Calculated properties

amorphous SiO$_2$ surface with 1.4 free OH/nm², etch step (*O)3Si(OH) + HF(g) + HF(g) → (*O)2SiF(OH) + *OH + HF(g) (HF breaking the Si-O back bond, with a second HF as the proton's relay), Si site with initial Si-O bond lengths of 1.62, 1.63, 1.65 and 1.66 Å, cleavage of the 1.66 Å bond, 1.45 nm² surface cell / transition-state theory on RPBE//r2SCAN+rVV10 (remark: r2SCAN+rVV10 missed its lab check on barriers; a higher saddle may lie on the way; a lower adsorbed state, with the proton already passed, may exist; one patch of a glass that a learned potential made; one site of one small amorphous model; the surface is metastable, as it has a lower form) / log10 k (k in s⁻¹, reaction from the adsorbed state, 25 °C): 0.1 / log10 k (k in s⁻¹, reaction from the adsorbed state, 250 °C): 5.5 / log10 k (k in s⁻¹, reaction from the adsorbed state, 600 °C): 8.4
clean Si(001)-2x1, rebonded SB-stepped, reaction H2O(g) → OH* + H* (dissociative adsorption) at the two atoms of the upper terrace's last dimer (bare Si and bare Si), A = 4.73 nm² per surface cell / transition-state theory on rev-vdW-DF2//r2SCAN+rVV10 (remark: r2SCAN+rVV10 missed its lab check on barriers; the steps were kept buckled, though a level form with spins is lower in some methods) / log10 of the surface reaction rate constant in s⁻¹, starting from the adsorbed state, at 1000 °C: 11.4
Si$_{0.5}$Ge$_{0.5}$(100) 2×1 with a single H bonded to each dimer atom, etch step (*Si)SiF3 + HF(g) + H2O(g) → *SiH + H2O(g) + SiF4(g) (HF breaking the last Si-Si back bond, with H2O as the proton's relay; once the site has reacted with 2 HF), starting bonds around one Si of the site, in Å: r(Si–F) = 1.58, 1.59 and 1.59, r(Si–Si) = 2.33, lateral cell area 1.22 nm² / transition-state theory on RPBE//r2SCAN+rVV10 (remark: r2SCAN+rVV10 missed its lab check on barriers; one random arrangement of the alloy) / log10 of the surface reaction rate constant in s⁻¹ at 25 °C, from the adsorbed state: -15.9